| crystal | symmetry | system | theory | remark | calculated E_gap (HOMO-LUMO) [eV] |
|---|---|---|---|---|---|
| Ga₃PAsSb | P3m1, no. 156 | - | DFT (PBE) | - | 0.000 |
| Mo₄SSe₇ | P3m1, no. 156 | niobium at the molybdenum position (Nb_Mo) (site 4 of 4), Nb doping level: 25% | rev-vdW-DF2 | - | 0.000 |
| MoSeS | P3̄m1, no. 164 | nitrogen at the sulfur position (N_S) (site 2 of 2), 1-in-12 replacement | r²SCAN+D3(BJ) | - | 0.000 |
| MnCr2S4 | I41/amd | Bi substituting for Mn, 1 in 4 | DFT (PBE) | doubtful: the moment doesn't fit the electron count, so bands are partly filled on this k-mesh | 0.000 |
| NaCl-type SnSe | - | neutral interstitial tin (Snᵢ), 32 atoms/cell | DFT (PBEsol) | - | 0.000 |
| Si₃Ge₂Sn | P3m1, no. 156 | phosphorus at the germanium position (P_Ge) (next to 4 Si), +1% biaxial strain in the (0001) plane (indexed on the ordered cell), 1 in 8 | WC | - | 0.000 |
| Ge₃Si₇ | Imm2, no. 44 | arsenic at the silicon position (As_Si) (site 2 of 4), As doping level: 14.3% | WC | - | 0.000 |
| SiC4 | R3m | neutral C vacancy (site 4 of 8), 40-atom cell | DFT-LDA | - | 0.089 |
| SrGaGeH | P3m1, no. 156 | bismuth at the strontium position (Bi_Sr), 1-in-9 replacement | DFT (PBEsol) | - | 0.000 |
| SnGeSb₂Te₅ | Cm, no. 8 | neutral lithium interstitial (Liᵢ), 36 atoms/cell | DFT (PBE) | - | 0.000 |
| InSbTe₃ | - | chlorine at the tellurium position (Cl_Te) (next to 3 In and 3 Sb) in a sheet, 1-in-12 replacement | r2SCAN meta-GGA | - | 0.000 |
| Ga₄SnSiO₁₀ | Amm2, no. 38 | nitrogen at the oxygen position (N_O) (site 2 of 6), N doping level: 10% | r2SCAN meta-GGA | - | 0.860 |